Computed values

With r²SCAN+rVV10, we obtain for Mg₂Al₂Te₂S₃ (space group P3̄m1) (temperature: 300 K) a median free path (heat carriers) of 26 nm, a median speed (heat carriers) of 2.3 km/s and a median lifetime (heat carriers) of 13 ps.

Calculations on Zr₃Ni₄Bi₄ (space group I4̄2m) (temperature: 600 K) with r2SCAN yield a median free path (heat carriers) of 47 nm, a median speed (heat carriers) of 2.2 km/s and a median lifetime (heat carriers) of 21 ps.

Calculations on TbPtSb (space group F-43m) (at 600 K) with r2SCAN yield a median free path (heat carriers) of 11 nm, a median speed (heat carriers) of 1.8 km/s and a median lifetime (heat carriers) of 5.4 ps.

Calculations on B2 TiRu (space group Pm3̄m) (temperature: 300 K) with r2SCAN yield a median free path (heat carriers) of 58 nm, a median speed (heat carriers) of 3.0 km/s and a median lifetime (heat carriers) of 19 ps.

With r²SCAN+U, we obtain for Zn₂Mn₃O₈ (space group C2/m) (temperature: 300 K) a median free path (heat carriers) of 76 nm, a median speed (heat carriers) of 4.1 km/s and a median lifetime (heat carriers) of 16 ps.

Calculations on YTiO3F (space group C2/m) (at 300 K) with r2SCAN yield a median free path (heat carriers) of 23 nm, a median speed (heat carriers) of 2.8 km/s and a median lifetime (heat carriers) of 6.1 ps.

With r²SCAN+rVV10, we obtain for Ta₂Te₃ (space group C2/m) (temperature: 300 K) a median free path (heat carriers) of 66 nm, a median speed (heat carriers) of 2.0 km/s and a median lifetime (heat carriers) of 30 ps.

Calculations on B4TeO8 (space group C2/c) (at 600 K) with r2SCAN yield a median free path (heat carriers) of 6.2 nm, a median speed (heat carriers) of 3.4 km/s and a median lifetime (heat carriers) of 2.4 ps.

Calculations on K₆Pb₂O₅ (space group P1̄) (temperature: 300 K) with r2SCAN yield a median free path (heat carriers) of 27 nm, a median speed (heat carriers) of 1.7 km/s and a median lifetime (heat carriers) of 13 ps.

Calculations on CsEuSiS₄ (space group P2₁2₁2₁) (temperature: 600 K) with r²SCAN+rVV10 yield a median free path (heat carriers) of 8.5 nm, a median speed (heat carriers) of 1.6 km/s and a median lifetime (heat carriers) of 4.9 ps.

With r2SCAN, we obtain for CaZrO₃ (space group Cmcm) (temperature: 300 K) a median free path (heat carriers) of 13 nm, a median speed (heat carriers) of 3.9 km/s and a median lifetime (heat carriers) of 3.0 ps.

Calculations on YVSe₄ (space group P1̄) (temperature: 600 K) with r²SCAN+rVV10 yield a median free path (heat carriers) of 18 nm, a median speed (heat carriers) of 1.5 km/s and a median lifetime (heat carriers) of 10 ps.

Calculations on AgAu₂O₄ (space group I4₁/a) (temperature: 300 K) with r2SCAN yield a median free path (heat carriers) of 77 nm, a median speed (heat carriers) of 2.1 km/s and a median lifetime (heat carriers) of 37 ps.

Calculations on BaUP₂S₈ (space group P4₂/mbc) (temperature: 600 K) with r²SCAN+rVV10 yield a median free path (heat carriers) of 23 nm, a median speed (heat carriers) of 1.8 km/s and a median lifetime (heat carriers) of 10 ps.

With r2SCAN, we obtain for Pt₇Cu (space group Fm3̄m) (temperature: 300 K) a median free path (heat carriers) of 11 nm, a median speed (heat carriers) of 1.7 km/s and a median lifetime (heat carriers) of 5.3 ps.

With r2SCAN, we obtain for HfSiO₄ (space group I4₁/amd) (temperature: 300 K) a median free path (heat carriers) of 88 nm, a median speed (heat carriers) of 3.6 km/s and a median lifetime (heat carriers) of 23 ps.